Computed values

Formula & Space group & Case & Theory & Isotropic hyperfine parameter A_iso of ¹⁴N [MHz] & ¹⁴N dipolar HFCC A_dip (A∥ = A_iso + 2A_dip) [MHz] & ¹⁴N nuclear quadrupole coupling constant [MHz] & Atomic spin population (Voronoi partitioning) [electrons] \\
\hline
beta-trisilicon tetranitride & - & N(Si) center, charge +2, spin 1/2, about Cs symmetry, nucleus: N with 3 Si at 1.72 to 1.76 Å, 2.77 Å from the atom with the most spin, mean of 2 alike & PBEsol on HSE06 geometries & 5.46 & 4.75 & -1.54 & 0.088 \\
GaN (gallium(III) nitride) & - & B(Ga)–V(Ga) pair, charge -1, spin 1, about C1 symmetry, nucleus: N with 1 B at 1.60 Å and 2 Ga at 1.99 to 2.00 Å, with the most spin & DD-PBE0 on HSE06 geometries & 16.7 & 19.3 & 3.57 & 0.823 \\
Si2N2O (disilicon dinitride oxide) & Cmc21, no. 36 & Fe(Si) center, charge -2, spin 2, about C1 symmetry, nucleus: N with 2 Si at 1.64 Å and 1 Fe at 1.98 Å, 1.98 Å from the atom with the most spin & DD-PBE0 on HSE06 geometries & 2.22 & 0.56 & 1.08 & 0.049 \\
wurtzite AlN & P63mc & Si on N's site, charge +2, spin 3/2, about C3v symmetry, nucleus: N with 4 Al at 1.84 to 1.90 Å, 3.39 Å from the atom with the most spin, mean of 3 alike & DD-PBE0 on HSE06 geometries & 2.05 & 0.84 & 0.18 & 0.043 \\